Compound	System	Functional	Remark	C_Q (e²qQ/h) of ¹⁷O [MHz]
a-InGaZnO$_{4}$ cooled at a rate of 3 × 10¹² K/s	O atom (bonded to 1 In and 2 Ga; 3.20 Å from the defect) at an O vacancy (charge +2; the missing O was bonded to 3 In; nearest metals In at 1.9 Å, In at 2.3 Å, In at 2.3 Å, Ga at 3.0 Å and Ga at 3.5 Å)	HSE06 on r2SCAN geometries	such values missed their lab check; a learned potential made the glass	5.39